We ran LAK with a full core hole on r2SCAN geometries on an O atom (neighbours Ga at 1.96 Å (which has 4 O), In at 2.19 Å (5 O), In at 2.21 Å (5 O), In at 2.25 Å (5 O); 2.71 Å from the defect) at an O vacancy (charge +2; the missing O was bonded to 2 In, 1 Ga and 1 Zn; nearest metals Ga at 2.1 Å, In at 2.2 Å, In at 2.7 Å, Zn at 2.9 Å and Ga at 3.1 Å) in low-density amorphous InGaZnO4 (4.75 g/cm³) (1 eV broadening, energy scale calibrated to ZnO's measured peak) (remark: such values missed their lab check; a learned potential made the glass; includes a lasting rearrangement of the glass) and found that its onset energy of the oxygen K-edge NEXAFS spectrum at the 0.25 Mb level is 531.97 eV, its O K-edge XAS centroid (528–548 eV) is 538.48 eV, its O K-edge NEXAFS peak position (1st of 3) is 533.2 eV, its energy of the 2nd of 3 peaks in the O K-edge XANES is 536.1 eV and its photon energy at the 3rd of 3 O K-edge absorption maxima is 544.8 eV.